Calculations on Mn3IrSi (P213) with DFT (r2SCAN) yield a magnetisation of 0.57 T and a spin polarisation at Fermi level of -28 %.
With r2SCAN+rVV10, we obtain for Bi2CoY6 (Imm2, orthorhombic) a magnetisation of 0.18 T and a spin polarisation at Fermi level of 32 %.
With DFT (r2SCAN), we obtain for Ga6MnLa (P4/mmm, tetragonal) a magnetisation of 0.24 T and a spin polarisation at Fermi level of -13 %.
Calculations on NpTl2I2Cl4 (C2/m, monoclinic) with r2SCAN+rVV10 yield a magnetisation of 0.12 T.
Calculations on ZnFe3P4O14 (P2_1/c, monoclinic) with r2SCAN+U yield a magnetisation of 0.20 T.
With DFT (r2SCAN), we obtain for Mn4CaS8 (R-3m, rhombohedral) a magnetisation of 0.19 T and a spin polarisation at Fermi level of -22 %.
With r2SCAN+rVV10, we obtain for Bi2Y4Sb (I-42d, tetragonal) a magnetisation of 0.16 T and a spin polarisation at Fermi level of -1 %.
With DFT (r2SCAN), we obtain for Hg2KF7 (Cmmm, orthorhombic) a magnetisation of 0.084 T and a spin polarisation at Fermi level of -18 %.
With DFT (r2SCAN), we obtain for La4GaC (Cmc21) a magnetisation of 0.015 T and a spin polarisation at Fermi level of 9 %.
With DFT (r2SCAN), we obtain for CrWY2C3 (Cm, monoclinic) a magnetisation of 0.11 T and a spin polarisation at Fermi level of 26 %.
With DFT (r2SCAN), we obtain for LaMn6Sn4Ge2 (P6/mmm) a magnetisation of 1.01 T and a spin polarisation at Fermi level of -31 %.
With DFT (r2SCAN), we obtain for V2FeTe4 (C2/m, monoclinic) a magnetisation of 0.55 T and a spin polarisation at Fermi level of 22 %.